{"compound": "FeCu3", "space_group": "I4/mmm, No. 139", "method": "SevenNet-l3i5 (machine-learned potential)", "average volume per atom [A^3/atom]": 12.1}
{"compound": "Y2NiGe6", "space_group": "Amm2, No. 38", "method": "r2SCAN meta-GGA", "average volume per atom [A^3/atom]": 19.1}